| compound | system | functional | result |
|---|---|---|---|
| Mn replacing Cu at the Σ5 (310) symmetric tilt boundary about [001] in the θ phase CuAl2 | preferred segregation site, areal solute density 1/0.91 nm⁻² | DFT (r2SCAN) | shortest Mn–Cu interatomic distance involving the solute 2.35 Å; shortest Mn–Al interatomic distance involving the solute 2.42 Å; net atomic charge of the Mn solute (Bader) -1.79 e; Hirshfeld magnetic moment of the manganese solute 2.73 μB; Voronoi cell volume of the Mn solute 12.3 Å³ |
| Mn at the Σ5 (001) twist grain boundary in fcc Cu | preferred segregation site, areal solute density 1/0.64 nm⁻² | DFT (r2SCAN) | shortest Mn–Cu interatomic distance involving the solute 2.64 Å; net atomic charge of the Mn solute (Bader) 0.75 e; Hirshfeld magnetic moment of the manganese solute 4.08 μB; Voronoi cell volume of the Mn solute 13.5 Å³ |